Simulation summary

formula  system  functional  remark  calculated S p gap-level centroid, E − E_VBM [eV]  calculated minimum energy of the S p in-gap band above the VBM [eV]  calculated upper edge of the S p gap level relative to the VBM [eV]  in-gap S p-level filling [%]  fraction of the S p level in the band gap residing on S [%]
SnO₂ (space group P42/mnm) with 1.04% of the O atoms replaced by S (5.7×10²⁰ cm⁻³)  neutral dopant superlattice, lattice fixed at the undoped r2SCAN value, C_s site, without SOC  r2SCAN  not checked against measurements; another form is close in energy, and other methods may prefer it  0.39  0.38  0.41  100  47